Computed values

* AlGa₄P₅ (space group R3m): LDA computed band gap 1.4 eV
* AgGaSi5 (space group P4/mmm): HISS+SOC computed band gap 0.0 eV
* NbTaHfC₂ (space group Imm2): HSE06 computed band gap 0.0 eV
* NiNb (space group P4/mmm), lattice fixed to that of VNi: HSE06 computed band gap 0.0 eV
* InKO₂ (space group R-3m): CAM-B3LYP computed band gap 6.7 eV
* FeB₄ (space group Immm): MS-PBEl computed band gap 0.0 eV [lab value: FeB4 (phase not stated): band gap = 0 eV (a metal, no gap)]
* Cu3Sc3SiSe8 (space group P-4): GW (G0W0 from r²SCAN) computed band gap 2.0 eV
* La₆Sb₂Se₃S (space group C2): HSEsol computed band gap 0.0 eV